Computed values

Crystal, Space group, Case, Method, Result
elemental ruthenium, "P6_3/mmc, No. 194", substitutional Os impurity (Os_Ru), r2SCAN, q_Bader(Os) -0.12 e; local magnetic moment on Os 0 Bohr magnetons; relaxation volume ΔV_rel 0.5 Å³; minimum Os-Ru distance 2.64 Å
Mo3Al, "Pm-3n, No. 223", "vacancy-assisted Os migration, substituting for Mo, as a complex with a vacant Mo site", r2SCAN, osmium Bader net charge in the minimum-energy state -2.09 e; magnetic moment of the osmium atom in the minimum-energy configuration 0 Bohr magnetons; relaxation volume Ω_rel of the lowest-energy state -6.2 Å³; shortest Os-Mo distance in the lowest-energy state 2.49 Å; shortest Os-Al distance in the lowest-energy state 2.71 Å